Computed values

Crystal  Symmetry  System  Functional  Result
Zn6Te5S  P31m  -  MACE-MPA-0 (machine-learned potential)  B0 47 GPa
Ta2Nb5VN8  P3m1  at 3 GPa  DFT (PBE)  N(E) within ~0.4 eV of EF 0.401 states/eV per atom